When YAl2Si2 (space group P-3m1) (r2SCAN structure) is calculated with LAK, the product ρλ of resistivity and mean free path (constant mean free path, along a) is 12.5 ×10⁻¹⁶ Ω m², the product ρλ of resistivity and mean free path (constant mean free path, along c) is 110 ×10⁻¹⁶ Ω m² and the product ρλ of resistivity and mean free path (constant mean free path, from the conductivity's mean over directions) is 17.8 ×10⁻¹⁶ Ω m². We ran HSE06 hybrid DFT on Ta on In's site in bixbyite In2O3 (space group Ia-3) (on the 24d site with 6 O neighbours at a mean 2.19 Å) (remark: a further charge may be stable) and found that its highest stable charge is 2 e and its lowest stable charge is 0.00 e.